Calculated properties

With r2SCAN, we obtain for the Pd₃Cu₁₉Ag₂Au₁₂(001) surface [C2/m] a surface energy of 0.85 J/m2.

With r2SCAN, we obtain for Ca₆Mg₆Pd₆H [P-6] (no spin) a volume of 21.3 Å³/atom.

With r2SCAN, we obtain for platinum diarsenide [Pa-3] a shear modulus of 99.3 GPa and a Young's modulus of 245 GPa.

With r2SCAN, we obtain for the orthorhombic dinickel germanide(013) surface (no spin) a surface energy of 1.50 J/m2.

With PBEsol, we obtain for Sc₆GeS₅ [P6₃22] a shear modulus of 68 GPa and a Young's modulus of 167 GPa.

With r2SCAN+U+rVV10, we obtain for the NaNi₂CoO₆(001) surface [P2/m] (no spin) a surface energy of 0.27 J/m2.

With HSE06, we obtain for YZnPO [R-3m] a computed band gap of 2.05 eV.

Calculations on the Ti₆Hg₂C₅(0001) surface [P6₃/mmc] with r2SCAN+rVV10 yield a work function of 4.62 eV.

Calculations on Mo₁₃Sn₂ [I4/mmm] with r2SCAN yield a formation energy of 0.08 eV/atom.

Calculations on ZnAl₂GeN₄ [I-42m] with r2SCAN yield a volume of 10.8 Å³/atom.

Calculations on Li4GaAl3O8 [R-3m] with an optimally tuned hybrid (PBE-based) yield a tuned share of exact exchange at short range of 32.8 % and a spread of the Wannier function that it's tuned on of 0.88 Å².

Calculations on TiMoCrAl₂C₂ [R3m] with r2SCAN yield a largest atomic moment of 1.64 μB, a magnetisation of 0.00 T, a size of the spin polarisation at Fermi level of 0.00 % and a lead of parallel spins over the best other order of -37 meV per magnetic atom.